With r2SCAN meta-GGA, we obtain for TiRhAuZn (space group P4mm) a formation energy per atom of -0.5 eV/atom.
With r2SCAN meta-GGA, we obtain for LiPuHfS₄ (space group Imma) a formation energy per atom of -1.9 eV/atom.
With r2SCAN meta-GGA, we obtain for SrAu₂InAl (space group I4̄m2) a formation energy per atom of -0.6 eV/atom.
With r2SCAN meta-GGA, we obtain for Y2Pt4AlSn3 (space group P-4m2) a formation energy per atom of -0.9 eV/atom.
With r2SCAN meta-GGA, we obtain for Ta3WMo (space group P-1) a formation energy per atom of -0.1 eV/atom.
With r2SCAN meta-GGA, we obtain for Mn₂HfAl (space group Fm3̄m) a formation energy per atom of -0.2 eV/atom.
Calculations on CoNb₂S₆ (space group P1̄) with r²SCAN+rVV10 yield a formation energy per atom of -0.9 eV/atom.
With r2SCAN meta-GGA, we obtain for CrAsS (space group P213) a formation energy per atom of -0.6 eV/atom.
Calculations on Mg₃Au₄Al (space group P4/mmm) with r2SCAN meta-GGA yield a formation energy per atom of -0.6 eV/atom.
With r²SCAN+rVV10, we obtain for Ba₂SrBi₂ (space group P4/mbm) a formation energy per atom of -1.1 eV/atom.
With r²SCAN+rVV10, we obtain for SbICl₄ (space group P1) a formation energy per atom of -0.7 eV/atom.
Calculations on CeMgI₆ (space group P3̄1m) with r²SCAN+rVV10 yield a formation energy per atom of -1.2 eV/atom.